Calculated properties

Compound & Symmetry & Method & Mean atomic volume [Å³/atom] \\
\hline
Mn2Co4TlGa & R-3m, No. 166 & PBE & 12.8 \\